Calculated properties

Calculations on Rb$_2$SrO$_2$ (rubidium strontium oxide) (space group P$\bar{3}$m1) with r²SCAN yield an electron band mass of 0.34 m_e.
Calculations on SrCoO6I (space group P312) with BLYP yield an electron band mass of 1.44 m_e.
With TASK, we obtain for K$_2$ScInO$_4$ (potassium scandium indium oxide) (space group P2/m) an electron band mass of 0.50 m_e.
Calculations on VN2F4 (space group P-1) with rVV10 (remark: doubtful) yield an electron band mass of 9.01 m_e.
With mBEEF, we obtain for InGaAlSb$_3$ (indium gallium aluminum antimonide) (space group Cm) an electron band mass of 0.04 m_e.
Calculations on Rb4AuBr2Cl (space group P2/m) with r²SCAN (remark: doubtful) yield an electron band mass of 0.91 m_e.
Calculations on SnPbSi$_2$O$_8$ (space group Cmm2) with DFT-LDA yield an electron band mass of 0.21 m_e.
Calculations on Cs$_2$AgTaSe$_4$ (cesium silver tantalum selenide) (space group Fddd) with r²SCAN yield an electron band mass of 2.88 m_e.
With r²SCAN, we obtain for Ca$_3$NF$_3$ (space group Pm$\bar{3}$m) an electron band mass of 0.49 m_e.
Calculations on BiSbTe$_2$I$_2$ (space group Pm) with rVV10 yield an electron band mass of 0.38 m_e.
Calculations on Ti$_2$N$_2$O (space group Cmc2$_1$) with r2SCAN+D3(BJ) yield an electron band mass of 0.92 m_e.
With GGA-PBEsol, we obtain for AlGeO$_3$ (space group P$\bar{3}$1m) an electron band mass of 0.40 m_e.